DFT results

According to rev-vdW-DF2, CH3CH2OH(ads) → CH3CHOH(ads) + H(ads) on Ru(0001) at an O precoverage of 9.8 nm⁻² (slab area 1.02 × 10⁻¹⁴ cm² per cell) (remark: the barrier may be too high, as the path starts above the reactants' lowest state) has a C-H distance in the transition state (breaking bond) of 1.79 Å, a magnitude of the transition state's imaginary frequency (rigid slab) of 700 cm-1, a net Bader charge on the adsorbate in the transition state of 0.11 e and a zero-point correction to the forward barrier of -0.18 eV.
At the rev-vdW-DF2 level, the loss of one H atom from adsorbed CH3C(O)2CHC(CH3)O to the Rh(100) surface, leaving CH3C(O)2CHC(CH2)O* and H* shows a C-H distance in the transition state (breaking bond) of 1.42 Å, a magnitude of the transition state's imaginary frequency (rigid slab) of 782 cm-1, a net Bader charge on the adsorbate in the transition state of -1.24 e and a zero-point correction to the forward barrier of -0.12 eV.
According to rev-vdW-DF2, Ir(CH2CHCH2)3(ads) → Ir(CH2CHCH2)2(CH2CHCH)(ads) + H(ads) on Ir(211) at an O precoverage of 7.7 nm⁻² (slab area 1.82 × 10⁻¹⁴ cm² per cell) has a C-H distance in the transition state (breaking bond) of 1.50 Å, a magnitude of the transition state's imaginary frequency (rigid slab) of 739 cm-1, a net Bader charge on the adsorbate in the transition state of 0.26 e and a zero-point correction to the forward barrier of -0.15 eV.